Rb2VBr2I4 (I4/mmm) by TASK -> largest single-site spin moment (m$_{max}$) 1.478 μ_B
In$_4$GeS$_3$ (I4/mmm), at p = 0.5 GPa by MACE-MPA-0 (machine-learned potential) -> mean atomic volume 22.5 Å^3/atom
FeCo$_3$Pt$_3$ (Cm) by MACE-MPA-0 (machine-learned potential) -> min. optical phonon freq. at Γ (imag. as negative) 77.33 cm-1
BaSrCa$_4$P$_2$Bi$_2$ (I4mm) by DFT-PBEsol -> mean atomic volume 35.5 Å^3/atom
SrHOBr (P6$_3$mc), in the unit cell of SrHOCl by PBEsol+D3 -> m$_e$* 0.33 m0
W7Co6 (R-3m), +2.4% biaxial strain in the (10-10) plane by DFT-r2SCAN -> electronic DOS in a window of about ±0.4 eV centered on the Fermi energy 0.851 states/eV per atom, elastic strain energy 22.82 meV per atom, mean in-plane stress σ$_∥$ (positive = tensile) 11.82 GPa
NaPrRuH$_6$ (P4/nmm) by DFT-PBEsol -> 589 nm reflectivity 19.51 %, refractive index at 589 nm 2.519, extinction coefficient at 589 nm 0.369, refractive index at 193 nm 2.114, extinction coefficient at 193 nm 1.264
TiW3 (Immm) by RPA@r²SCAN -> formation energy from the elements -0.02 eV per atom
Y6In3O2 (I4/mmm), +0.8% biaxial strain in the (001) plane by DFT-r2SCAN -> mean atomic volume 24.8 Å^3/atom
MnGeBr$_4$ (C2/m), in the unit cell of MnGeCl$_4$ by r²SCAN+rVV10 -> mean nearest-neighbour distance 2.645 Å, average Br-site bond length (3 nearest neighbors) 2.678 Å
Na$_3$SbF$_6$ (R3) by SevenNet-l3i5 (machine-learned potential) -> K$_0$ 31 GPa
Ba$_4$Ge$_2$N$_4$Br$_2$ICl (P1) by MACE-MPA-0 (machine-learned potential) (remark: without LO-TO splitting) -> maximum zone-center phonon frequency (no LO-TO splitting) 869 cm-1
CdBi2 (P-3m1) by DFT-r2SCAN -> mean atomic volume 31.4 Å^3/atom
In$_2$TiF$_6$ (P$\bar{3}$m1), uniaxial strain ∥ [1$\bar{1}$00]: +2.4%, transverse dimensions constant by PET-MAD-S 1.6 (machine-learned potential) -> elastic strain energy 1.517 meV per atom, uniaxial stress (tension positive) 1.125 GPa
C$_{22}$H$_{19}$NOSe (P1), at p = 1 GPa by MACE-MPA-0+D3(BJ) (machine-learned potential) -> min. optical phonon freq. at Γ (imag. as negative) 43.32 cm-1
PbSbSe2I (C2/m), at 1.5 GPa by DFT-PBEsol -> mean atomic volume 30.2 Å^3/atom
HfNbMn$_3$Ge$_4$ (Fmm2) by MACE-MPA-0 (machine-learned potential) -> mean atomic volume 15.0 Å^3/atom
TiAuNiGa (F$\bar{4}$3m), in the unit cell of TiPdNiGa by LAK -> magnetization M 0.00 μB per atom
Bi2InSe4Cl (C2/m) by DFT-PBEsol -> m$_e$* 0.20 m0
Pb$_4$GeTe$_5$ (R$\bar{3}$m) by DFT-HSE06 -> theoretical bandgap energy 1.02 eV
Cu$_2$TiSe$_2$Te (Imm2), (001)-plane biaxial strain: +3%, cell clamped out of plane by DFT-PBEsol (remark: doubtful: the gap is so narrow that the bands may be inverted) -> m$_e$* 1.89 m0
Ta$_7$Mo (P4/mmm), biaxial ε$_∥$ = +2%, (001) plane by EAM (force field) -> elastic strain energy 10.21 meV per atom, mean in-plane stress σ$_∥$ (positive = tensile) 4.626 GPa
Zn$_2$SiO$_4$-II, under uniaxial strain of -1% in the [001] direction by DFT-PBEsol -> strain averaged over the two transverse directions 0.405 %
Mn$_4$Co$_8$ZnIn$_3$ (Pm$\bar{3}$m), biaxial ε$_∥$ = +0.5%, (110) plane by DFT-PBEsol -> magnetization M 1.03 μB per atom
Hg3Pb2S2Te3 (Cm) by DFT-PBEsol -> mean atomic volume 31.6 Å^3/atom
Ga$_5$Al$_3$Sb$_8$ (R3m) by DFT-PBEsol -> mean atomic volume 28.9 Å^3/atom
Ta$_5$Mn$_4$Ir (P4/mmm), under uniaxial strain of +2.4% in the [110] direction by DFT-r2SCAN -> mean atomic volume 14.6 Å^3/atom
Hf2PtNiSi4 (Pm), -0.75% biaxial strain in the (001) plane by AM05 -> electronic DOS in a window of about ±0.2 eV centered on the Fermi energy 0.273 states/eV per atom, elastic strain energy 1.252 meV per atom, mean in-plane stress σ$_∥$ (positive = tensile) -1.853 GPa
Pb2Bi2S5 (P-3m1) by DFT (LDA) -> theoretical bandgap energy 0.00 eV
SnClI (Pnma) by SevenNet-0 (machine-learned potential) (remark: doubtful: it includes the strain energy of another functional's geometry) -> formation energy from the elements -0.87 eV per atom
post-perovskite CaPtO$_3$, sheared by +0.75% between the [100] and [010] axes by DFT (LDA) (remark: doubtful: the differences between the cells may be largely numerical noise or rounding) -> m$_e$* 1.04 m0
TaRu (P4/mmm) by DFT-PBEsol -> electronic DOS in a window of about ±0.2 eV centered on the Fermi energy 0.985 states/eV per atom, average v$_F$ 4.909 10⁵ m/s